Simulation summary

Crystal; Space group; System; Functional; Remark; Result
layer of (100)-oriented o-HfO2 with an amorphous SiO2 underlayer; -; "Si atom (bonded to 4 O at 1.56 to 1.67 Å; 4.1 Å from the defect's centre; 0.4 Å into the amorphous SiO2 from the interface) at interstitial O (charge 0; 1.3 Å into the amorphous SiO2 from the interface) in a stack"; HSE06 ΔSCF; "atoms' shifts narrowly missed their lab check; one small model of the interface; the frozen core made Si's shifts 12% too large in test molecules"; Si 2p binding energy shift relative to the average inside the defect-free amorphous SiO2 -0.07 eV
single Sb dopant replacing a host atom 1.2 Å under the Rh(110) surface; -; -; rev-vdW-DF2; -; "Sb height above the topmost atoms of the clean surface -0.94 Å; Δr(Sb) relative to the lattice site 0.26 Å; shortest d(Sb–Rh) 2.64 Å; atoms-in-molecules (AIM) charge of antimony 0.71 e; max. host atom displacement 0.14 Å"
glassy InGaZnO4; -; Ga atom (bonded to 4 O at 1.85 to 1.89 Å), quenched, defect-free, sample ID 1; r2SCAN with semicore states; "such values missed their lab check; a learned potential made the glass"; ⁷¹Ga quadrupole coupling constant (C_Q) 14.3 MHz
interstitial H near the interface of HfO2/SiO2 on Si(001); -; 0.2 Å into the amorphous SiO2 from interface 1, the upper (001) face of Si against SiO2, bonded to 2 Si at charge +1, bonded to 1 Si at charge -1; r²SCAN; "one site in one model; shallow levels aren't counted; its depth differs with its charge"; "stable charge state at the Si VBM 1 e; equilibrium defect charge for the Fermi level at EC of Si -1 e"
pristine Cu(111); -; "Si atom (in C2H6ClSi; bonded to 2 C and Cl, and to 3 Cu of the surface) of reacted SiMe2Cl2 (split into C2H6ClSi (on Cu) and Cl (on Cu)), coverage 1.14 × 10¹⁴ cm⁻²"; r2SCAN ΔSCF on r2SCAN+rVV10 geometries; "its lab check passed, but had no case like this; other products may be lower"; Si 2p3/2 core-level binding energy (CLBE, Fermi-level reference, aligned to one measured peak) 100.34 eV
methylated amorphous SiO2 with 2.8 Si-CH3/nm² and 1.4 OH/nm² (model of SiOCH); -; octylphosphonic acid adsorbed, lateral cell area: 2.90 nm²; r2SCAN+rVV10; "one patch of a glass that a learned potential made; the slab may have a lower form"; "shortest adsorbate–surface O–H distance (O of the adsorbate, H of the surface) 1.67 Å; shortest adsorbate–surface H–O distance (H of the adsorbate, O of the surface) 1.79 Å; Bader net charge of the adsorbate 0.00 e"
boron nitride; F-43m; γ-line for a rigid shift of 1/2[1-10] on the (111) plane, on the shuffle plane, hole density nh = 2×10²⁰ /cm³ (free carriers); HSE06 on r2SCAN geometries; not checked against measurements; γ_usf, relaxed parallel as well as perpendicular to the slip plane 7210 mJ/m²
a free-standing (001) film of 6 cation layers cut from anatase (I41/amd) TiO2; -; 2×2 cell, with 3 NH3 taken up on each face per 57 Å² cell; r2SCAN+rVV10; "the same calculation in HSE06 missed its lab check; sensitive to the arrangement of H; the k-mesh can miss a band edge"; "IE from the bulk valence band edge (higher-E_vac face) 5.59 eV; depth of the bulk valence band maximum below the lower of the two surface vacuum levels 5.02 eV"
gas-phase reaction GeH3(NMe2) → GeH4 + MeN=CH2; -; -; r2SCAN-D4//PBE0-D3(BJ); not checked against measurements; ΔH‡_298K for a single step 306.3 kJ/mol
germanium; -; As at a substitutional site paired with Al at a substitutional site, at the measured lattice, charge 0, atom: Al with 3 Ge at 2.44 to 2.45 Å and 1 As at 2.48 Å, part of the defect; r²SCAN; -; ground-state q_Bader(Al) 1.86 e
beta-Si3N4; P63/m; As on Si's site, net spin 1 μB at charge -2 and 0 μB at charge -3; HISS; "it has rearranged away from the named sites; one charge is never the lowest (negative U)"; "mass-weighted atomic displacement between the relaxed -2 and -3 charge states 2.72 amu^½ Å; max. atomic displacement, -2/-3 0.27 Å"
S substituting for Si at the coincidence interface of tetragonal MoSi2(110) with N-terminated wurtzite AlN(000-1); -; one solute atom per 0.71 nm², with AlN strained -2.8% and -3.1% to fit a 4:9 surface-cell match at 0.1° rotation; GGA-PBEsol; "not checked against measurements; an idealized interface, with no sites tried inside the AlN"; E_seg at the most stable segregation site, relative to a substitutional site in bulk MoSi2 (negative if bound) -1.16 eV
the gas-phase reaction Al(CH2CHCH2)Cl2 → AlHCl2 + CH2CCH2; -; -; PBE0-D3(BJ); a bond opens before this saddle, over an unknown barrier; "TS imaginary mode frequency (absolute value) 644 cm⁻¹; breaking C-H bond distance at the TS 1.778 Å; breaking Al-C bond distance at the TS 2.098 Å; aluminum-hydrogen distance in the activated complex (bond being formed) 1.634 Å"
OH⁻ loss from TiCl3(OH)⁻ to form TiCl3 in the gas phase; -; -; ωB97M-V//ωB97X-D3(BJ); not checked against measurements; energy change on dissociation at 0 K 5.05 eV
amorphous Al2O3 with 7.2 OH per nm²; -; full inhibitor layer of methoxytrimethylsilane (bound by SiMe3(OMe) + H* → SiC3H9* + CH4O), 1.11 nm² cell, 2.7 molecules per nm²; ωB97M-V//r2SCAN+rVV10; "r2SCAN+rVV10 missed its lab check on layers' densities and losses; one patch of a glass that a learned potential made; sensitive to the site; the slab has a lower form; this layer may not form"; "average reaction energy per molecule -0.56 eV; reaction energy of putting back the most weakly held molecule -0.59 eV"
polar orthorhombic (Pca21) HfO2 with Sc on 18.8% of the cation sites and compensating vacancies on 4.69% of the O sites; -; stress-free, one quasi-random Hf26Sc6O61 cell, single domain, axis 1 the long one and 3 along the polarization as counted from fluorite; LDA; "not checked against measurements; the polar phase is strongly distorted; a more distorted form of the stress-free polar phase is lower"; "elastic stiffness coefficient c44 (Voigt notation) 65 GPa; elastic stiffness coefficient c55 (Voigt notation) 56 GPa; elastic stiffness coefficient c66 (Voigt notation) 79 GPa"